Simulation summary

LiBa2OsO6 in Fm-3m was studied in r2SCAN meta-GGA, where its DOS(E<sub>F</sub>) equals 0.37 per eV per atom. Am<sub>3</sub>I<sub>8</sub>Pb in P3m1, No. 156 was studied in r2SCAN+rVV10, where its hole effective mass in the ab plane equals 2.2 m_0. Within r2SCAN meta-GGA, CeSiTc in Pnma, No. 62 is found to have a DOS(E<sub>F</sub>) of 1.21 per eV per atom. Within r2SCAN meta-GGA, As<sub>2</sub>PdRuSr in I-4m2, No. 119 is found to have a shortest Pd–As distance of 2.47 Å, a shortest Ru–As distance of 2.47 Å and a shortest Sr–As distance of 3.33 Å. Within r2SCAN meta-GGA, SrSn in Cmcm is found to have a cell volume per atom of 34.9 Å^3/atom. CsYSiO4 in P21/m was studied in r2SCAN shifted to the HSE06 gap, where its refractive index approximately perpendicular to (001) at a wavelength of 589 nm equals 1.70, its refractive index n<sub>b</sub> at 589 nm equals 1.70 and its index of refraction at 589 nm along a principal axis tilted 6° from a equals 1.73. KNaSbTl in F-43m, No. 216 was studied in r2SCAN+rVV10, where its m<sub>e</sub>* equals 0.38 m_0. Within r2SCAN+U, CoF<sub>4</sub>Tl<sub>2</sub> in C2/m, No. 12 (remark: elastically unstable) is found to have a mass per unit volume of 7.70 g cm⁻³.